Crystal  Space group  Functional  Hyperbolic window width [eV]  Average interband dielectric loss factor ε″ over the 800–2500 nm band
Ba2In3Ge2  C2/m  r²SCAN  0.00  45
Zr6TiAs2  P-62m  r²SCAN  0.00  52
Ba3Al2Sn2  Immm  r²SCAN  0.19  9.3
Y2Pt5Ga4  Fmmm  r²SCAN  0.00  36
CaAg3Zn2  Cmcm  r²SCAN  0.00  40
Sc4PdGa3  Pmm2  r²SCAN  0.00  39
ScIr2SiB  I4mm  r²SCAN  0.15  21
Ca3Au2  R-3  r²SCAN  0.00  34